DFT results

FePd in Pm$\bar{3}$m / BLYP (remark: not the ground state) / electronic density of states near the Fermi level (within about 0.2 eV) 1.499 states/eV per atom / average v$_F$ 2.790 10⁵ m/s / spin polarization P close to the Fermi level -82.79 % / maximum spin magnetic moment on a single atom 3.131 μB [measured: FePd (P4/mmm): ordered moment = 2.9 μB (for Fe, neutron diffraction)]
Ag3NbS4 in P-43m / PET-MAD-S 1.6 (machine-learned potential) / shear modulus (VRH average) 14.48 GPa / aggregate Young's modulus Y (VRH) 35.55 GPa / C11 52.02 GPa / C12 6.57 GPa / C44 10.62 GPa / polycrystalline Poisson's ratio ν (Hill average) 0.227